Simulation summary

compound, space group, case, method, remark, result
gas-phase reaction NiCl2(NH3) → NiCl2 + NH3, -, -, a collision-limit estimate on ωB97M-V//PBE0-D3(BJ), not checked against measurements, log10 of an upper bound on the high-pressure rate constant in s⁻¹ (200 °C) 3.0; log10 of an upper bound on the high-pressure rate constant in s⁻¹ (300 °C) 5.2; log10 of an upper bound on the high-pressure rate constant in s⁻¹ (400 °C) 6.8
α-quartz SiO2, P3_221, "(Na(i)–N(O)) defect complex, charge +1, spin 1/2, about C1 symmetry, nucleus: O with 2 Si at 1.60 to 1.61 Å, 2.69 Å from the atom with the most spin", r2SCAN on HSE06 geometries, in a test radical the isotropic part was over 25% off the all-electron value, isotropic ¹⁷O hyperfine coupling a -3.44 MHz; axial ¹⁷O hyperfine coupling b (A∥ = a + 2b) -4.72 MHz
amorphous In-Ga-Zn oxide (In:Ga:Zn = 1:3:6), -, "O atom (bonded to 1 In, 2 Ga and 1 Zn; 3.20 Å from the defect) at an O vacancy holding one H (charge -1; as H on metal; the missing O was bonded to 2 Ga and 2 Zn; nearest metals Zn at 1.8 Å, Zn at 2.2 Å, Ga at 2.7 Å, Ga at 3.1 Å and Ga at 3.4 Å)", DFT-r2SCAN, "not checked against measurements; a learned potential made the glass; it may ionize in a larger cell; metals trap two of the electrons, and in HSE06 such forms are almost never as stable as charge +1; without the cell's charged background, about 0.2 eV higher per unit of positive charge; with the core hole its sign may differ", initial-state O 1s binding-energy shift (relative to its element's mean in the defect-free film) 0.42 eV; initial-state O 1s binding-energy shift (relative to the same atom without the defect) -0.48 eV
the reaction N2H4* → 2 NH2* on Ir(111) precovered with 1.2 (EtCp) per nm², -, 1.61 nm² cell, harmonic transition-state theory on RPBE//rev-vdW-DF2, any barrier to entering the layer is left out, "log10 of the reaction probability per collision from the gas (300 °C, if the layer doesn't block it) -2.7"
C, Fd-3m, "(Sn(C)–O(C)) defect complex, in its lowest form at each charge", DFT-r2SCAN, -, "relaxation volume (charge +1, Fermi level at the valence band top) 18.6 Å³; relaxation volume (charge +1, Fermi level at the conduction band bottom) 19.5 Å³; slope of the formation energy with tensile biaxial strain in the (001) plane (charge +1, Fermi level at the valence band top, minimum over orientations) -1021 meV/%; slope of the formation energy with tensile biaxial strain in the (001) plane (charge +1, Fermi level at the valence band top, maximum over orientations) -767 meV/%; slope of the formation energy with tensile strain under uniaxial stress along [110] (charge +1, Fermi level at the valence band top, minimum over orientations) -600 meV/%; slope of the formation energy with tensile strain under uniaxial stress along [110] (charge +1, Fermi level at the valence band top, maximum over orientations) -319 meV/%"
bare anatase TiO2(101), -, "O atom (bonded to C, and to Ti of the surface) of intact adsorbed acetic acid, coverage 0.86 per nm²", r2SCAN+rVV10, -, bond length O-C 1.24 Å; bond length O-Ti (to the surface) 2.09 Å; height above the adsorbate-free surface's top heavy atom 1.2 Å
β-ZrF4(100) + 1 ZrF4 unit, -, "reaction Zr* + 4 F* + Hacnac(g) → ZrF3(acnac)(g) + HF(g) (acnac = 4-iminopent-2-en-2-olate) at the added Zr atom (originally bonded to 6 F), 1.54 nm² cell", RPBE//r2SCAN+rVV10, r2SCAN+rVV10 missed its lab check on which materials etch, overall reaction energy per atom removed -0.01 eV
TiAl3, I4/mmm, "random distribution of Ti on the Al sublattice, D022 structure, 3.1 per 100 lattice sites, or 4% of the Al sites, begun with parallel moments", r2SCAN on PBEsol geometries, this functional tends to overestimate metals' moments; relaxed without spin, mean size of an atom's magnetic moment 0.02 μB; largest size of an atom's magnetic moment 0.59 μB
a-InGaZnO (In:Ga:Zn = 1:3:2), -, "Ga atom (bonded to 4 O at 1.82 to 1.86 Å) (the 2nd highest in coupling of 3 such), defect-free, quenched sample 8", r2SCAN with semicore states, "such values missed their lab check; a learned potential made the glass; the sign means little, as η is near 1", quadrupole coupling C_Q of ⁷¹Ga 15.0 MHz
"B1 MgO in which 1 Mg atoms are replaced by Li and 1 O atoms by F, in 16 formula units", -, "lowest arrangement found, stress-free, space group I4mm, pseudocubic axes a ≤ b ≤ c", DFT-PBEsol, not checked against measurements, lattice constant a 4.202 Å; lattice constant b 4.215 Å; lattice constant c 4.215 Å; volume per formula unit 18.66 Å³
"pyridine adsorbed on fluorinated α-Al2O3(0001), with 5.1 terminal F and 5.1 bridging F per nm²", -, "coverage 0.73 per nm², intact", r2SCAN+rVV10, not checked against measurements; a bond of the surface opens, adsorption energy (negative if bound) -1.94 eV
saddle point for the gas-phase Ga(C2H5)2(CH3O) + CH3OH → Ga(C2H5)(CH3O)2 + C2H6 protonolysis reaction, -, singlet path, ωB97X-D3(BJ), -, magnitude of the imaginary frequency 1400 cm-1; Ga-H distance (additional bond between the two reactants) 1.85 Å; Ga-H Mayer bond order (additional bond between the two reactants) 0.13; total Hirshfeld charge on the first reactant's atoms 0.04 e
polar orthorhombic (Pca21) ZrO2 with Ca on 3.12% of the cation sites and W on 3.12% of the cation sites, -, "stress-free, one quasi-random Zr30CaWO64 cell", DFT-HSE06, not checked against measurements, Hill bulk modulus 184 GPa; Hill shear modulus 101 GPa
bare GaN(10-10), -, "ordered monolayer of the phosphonic acid C6H2F5O3P (R-PO(OH)2 → RPO3H* + H*, R = pentafluorophenyl, H* on a surface anion), 4.06 molecules per nm², 2 per cell", BEEF-vdW on rev-vdW-DF2 geometries, "this kind of calculation missed its lab check; such changes were mostly too negative; protons moved, so the layer isn't quite the equation's product", "change in work function on coating (the step in the vacuum level, with no band bending) 1.90 eV"
"silver (111) surface, bare before adsorption, with 4.6 × 10¹⁴ H atoms/cm² adsorbed", -, "removal of one surface atom as AgH(g), 0.86 nm² cell", r2SCAN+rVV10, not checked against measurements; an upper bound, "removal energy (at the easiest site found, with any ligands taken from the surface) 3.50 eV"
reaction Mo(C6H6)2* → Mo(cyclo[CCHCHCHCHCH])(C6H6)* + H* on Si-terminated tetragonal MoSi2(112) precovered with 4.8 I per nm², -, 1.65 nm² cell, harmonic transition-state theory on rev-vdW-DF2, "this method missed its lab check on clean surfaces' barriers; includes a transfer of charge that depends on the cell, and is probably overstated; the surface itself rearranges; the layer rearranges into a higher form than its reference, and a lower one may exist; only an estimate, as no saddle converged; may be too fast, as any rise to the separated fragments isn't counted", log10 of the forward rate constant in s⁻¹ (200 °C) -1.3; log10 of the forward rate constant in s⁻¹ (300 °C) 1.0; log10 of the forward rate constant in s⁻¹ (400 °C) 2.6
MgO, -, "(Na(Mg)–Na(Mg)) defect complex, charge 0, spin 1, about D2h symmetry, nucleus: O with 6 Mg at 2.11 to 2.20 Å, 2.65 Å from the atom with the most spin, mean of 2 alike", DFT-HSE06, "HSE06, which gave the structure, may spread the hole too far", principal ¹⁷O hyperfine value (smallest in size) 6.08 MHz; principal ¹⁷O hyperfine value (middle in size) 6.10 MHz; principal ¹⁷O hyperfine value (largest in size) -47.5 MHz; core-polarization part of the isotropic ¹⁷O hyperfine coupling 15.2 MHz
"a 3-atom Fe cluster on Si(111), with one CH3 on each top Si atom", -, "lowest form found, unreacted with the surface", rev-vdW-DF2, the same calculation in r2SCAN+rVV10 missed its lab check; an atom lies within the surface; the lowest form lies wholly beneath the top layer; the flat form isn't level, energy per atom relative to the bulk metal 1.44 eV; binding energy per atom against free atoms (positive if bound) 3.59 eV
solid Cu(hfac)2(C5H6N2) (C5H6N2 has SMILES Cc1ccncn1), -, "molecular crystal, space group I41/a, 8 formula units per primitive cell", rev-vdW-DF2, -, density 1.948 g/cm³; lattice constant a 18.754 Å; lattice constant c 22.177 Å
a-InGaO (In:Ga = 1:2), -, "Ga atom (bonded to 5 O at 1.83 to 2.04 Å), defect-free, quenched sample 3", LAK on r2SCAN geometries, such values missed their lab check; a learned potential made the glass, quadrupole coupling C_Q of ⁷¹Ga -19.5 MHz
a-InGaZnO (In:Ga:Zn = 4:1:1), -, "In atom (with a share of the trapped electrons; neighbours O at 2.13, 2.15 and 2.23 Å; nearest metal In at 2.89 Å; 2.62 Å from the defect) at interstitial H (charge -1; as a hydroxyl; nearest metals In at 2.6 Å, In at 2.7 Å, In at 2.7 Å, In at 2.7 Å and In at 2.7 Å)", HSE06 ΔSCF on r2SCAN geometries, "not checked against measurements; a learned potential made the glass; the structure isn't a minimum in HSE06; it may ionize in a larger cell; metals trap two of the electrons, and in HSE06 such forms are almost never as stable as charge +1; without the cell's charged background, about 0.2 eV higher per unit of positive charge", core-level In 3d binding-energy shift (relative to its element's mean in the defect-free film) -0.02 eV
gas-phase dissociative ionization e⁻ + AsMe2(NEt2) → AsMe(NEt2)⁺ + CH3 + 2 e⁻, -, -, CCSD(T)//ωB97X-D3(BJ), not checked against measurements, thermochemical threshold energy at 0 K 8.73 eV
wurtzite AlN, P63mc, "S on N's site next to Zr on Al's site, charge 0, spin 1, about C3v symmetry, nucleus: Al with 3 N at 1.85 to 1.87 Å and 1 S at 2.19 Å, 3.77 Å from the atom with the most spin, mean of 3 alike", DFT-HSE06, the isotropic part lacks core polarization, principal ²⁷Al hyperfine value (smallest in size) 16.0 MHz; principal ²⁷Al hyperfine value (middle in size) 16.1 MHz; principal ²⁷Al hyperfine value (largest in size) 20.4 MHz
a-InZnO (In:Zn = 1:2), -, "48 Zn atoms, defect-free, quenched sample 6", LAK on r2SCAN geometries, such values missed their lab check; a learned potential made the glass, mean size of the quadrupole coupling C_Q of ⁶⁷Zn (over all) 19.6 MHz; mean size of the quadrupole coupling C_Q of ⁶⁷Zn (over the 42 bonded to 4 O) 20.2 MHz; mean size of the quadrupole coupling C_Q of ⁶⁷Zn (over the 6 bonded to 5 O) 15.4 MHz